{"compound": "(101) surface of α-cristobalite SiO2 with 4.9 Q³ silanols/nm²", "system": "band of the Zn-O stretch of O bonded to Hf and Zn (mixed with the bend of OH bonded to Hf and Si; the lower in wavenumber of 2 such; one mode per cell) at the reacting site after the step Hf-O-H* + ZnEt2 → Hf-O-ZnEt* + C2H6 (earlier: HfCl4 binds at O-H and loses Cl as HCl, then H2O replaces the grafted group's Cl with OH, releasing HCl (three times)), cell area 1.6 nm²", "method": "DFT (PBEsol)", "remark": "not checked against measurements; another conformer than in r2SCAN+rVV10; the product may have lower forms; less sure, as it couples to atoms that were held; rough, from few k-points", "in-plane IR intensity per cell (x + y) [km/mol]": 100}